ZrTiSi (Pnma, #62) was studied in SOGGA, where its density of states within about 0.4 eV of the Fermi energy equals 0.982 states/eV per atom.

Co$_{2}$Rh$_{5}$Pt (I4/mmm, #139) was studied in LDA, where its density of states within about 0.2 eV of the Fermi energy equals 1.441 states/eV per atom, its spin polarization near E$_{F}$ equals -3.88 % and its maximum spin magnetic moment on a single atom equals 1.739 μ_B.